Simulation summary

Within DFT (r2SCAN), hexagonal TiNiSn (titanium nickel tin) [P63/mmc] is found to have a density of electronic states g(E) within roughly 0.2 eV on either side of the Fermi level of 0.886 states/eV per atom, an orientationally averaged unscreened plasma frequency of 4.212 eV, an unscreened plasma energy in the basal plane of 2.674 eV, an intraband plasma energy for polarisation parallel to the c axis of 6.239 eV, a direction-averaged ρλ of 9.399 10⁻¹⁶ Ω m² and a resistivity–mean free path product in the basal plane of 26.47 10⁻¹⁶ Ω m².
orthorhombic ZrHf3C4 [Pmmm] (keeping the Hf3TaC4 lattice) was studied in DFT (PBEsol), where its density of electronic states g(E) within roughly 0.2 eV on either side of the Fermi level equals 0.135 states/eV per atom.
Within DFT (r2SCAN), orthorhombic Hg2MgS3 [Immm] (keeping the MgCd2S3 lattice) is found to have a density of electronic states g(E) within roughly 0.2 eV on either side of the Fermi level of 0.225 states/eV per atom.
TiMoCAs [P63mc] was studied in hybrid DFT (HSE06), where its density of electronic states g(E) within roughly 0.2 eV on either side of the Fermi level equals 0.380 states/eV per atom.
Within DFT-LDA, Pb2TiS3Se3 [P3m1] is found to have a density of electronic states g(E) within roughly 0.2 eV on either side of the Fermi level of 0.267 states/eV per atom, a G_VRH of 13.64 GPa, a Hill Young's modulus E_H of 36.88 GPa, a c11 of 106.2 GPa, a c12 of 35.39 GPa and a c13 of 27.77 GPa.
tetragonal BiVNbTi [I4/mmm] (under biaxial strain of +1% in the (100) plane, other dimensions fixed) was studied in optB88-vdW, where its density of electronic states g(E) within roughly 0.2 eV on either side of the Fermi level equals 0.834 states/eV per atom.
hexagonal AuTi4AsN2 [P-6m2] was studied in OFR2, where its density of electronic states g(E) within roughly 0.2 eV on either side of the Fermi level equals 0.452 states/eV per atom.
Within hybrid DFT (HSE06), monoclinic NbMoCN [P21/m] (keeping the TiNbCN lattice) is found to have a density of electronic states g(E) within roughly 0.2 eV on either side of the Fermi level of 0.298 states/eV per atom.
monoclinic V2NbN [C2/m] was studied in DFT (PBEsol), where its density of electronic states g(E) within roughly 0.2 eV on either side of the Fermi level equals 0.649 states/eV per atom, its mean Fermi speed equals 3.132 10⁵ m/s, its G_VRH equals 106.2 GPa, its Hill Young's modulus E_H equals 277.2 GPa, its orientationally averaged unscreened plasma frequency equals 4.096 eV and its direction-averaged ρλ equals 11.49 10⁻¹⁶ Ω m².
cubic MgNiCoMn [F-43m] was studied in hybrid DFT (HSE06), where its density of electronic states g(E) within roughly 0.2 eV on either side of the Fermi level equals 0.562 states/eV per atom, its DOS spin polarization near E_F equals -51.43 % and its maximum local spin moment equals 4.109 Bohr magnetons.
Within DFT-LDA, tetragonal InCu2Rh [P4/mmm] (uniaxial [001] strain of +2.4%) is found to have a density of electronic states g(E) within roughly 0.2 eV on either side of the Fermi level of 0.221 states/eV per atom, a mean Fermi speed of 7.102 10⁵ m/s, a strain-induced change in total energy of 3.261 meV/atom and a uniaxial normal stress (compression negative) of 3.510 GPa.
hexagonal HfTe2 (hafnium ditelluride) [P63mc] (pressurized to 3 GPa) was studied in r2SCAN+D3(BJ), where its density of electronic states g(E) within roughly 0.2 eV on either side of the Fermi level equals 0.247 states/eV per atom.
Within DFT (PBEsol), tetragonal Au4Pd2La [I4/mmm] is found to have a density of electronic states g(E) within roughly 0.2 eV on either side of the Fermi level of 0.391 states/eV per atom, a G_VRH of 40.65 GPa, a Hill Young's modulus E_H of 111.4 GPa, a c11 of 191.1 GPa, a c12 of 144.3 GPa and a c13 of 97.33 GPa.
Within rSCAN, cubic MnZr3O [Pm-3m] is found to have a density of electronic states g(E) within roughly 0.2 eV on either side of the Fermi level of 0.738 states/eV per atom, a DOS spin polarization near E_F of -33.10 % and a maximum local spin moment of 3.871 Bohr magnetons.
Within SOGGA, trigonal Zn2MgSrGe2 [P-3m1] (biaxial ε_∥ = -1.6%, (0001) plane) is found to have a density of electronic states g(E) within roughly 0.2 eV on either side of the Fermi level of 0.194 states/eV per atom, a strain-induced change in total energy of 4.465 meV/atom and an average in-plane stress (tensile positive) of -2.494 GPa.
WGe2 [I4/mmm] (+1% uniaxial strain along [110], other dimensions held) was studied in optB88-vdW, where its density of electronic states g(E) within roughly 0.2 eV on either side of the Fermi level equals 0.326 states/eV per atom, its mean Fermi speed equals 4.374 10⁵ m/s, its strain-induced change in total energy equals 1.725 meV/atom and its uniaxial normal stress (compression negative) equals 3.328 GPa.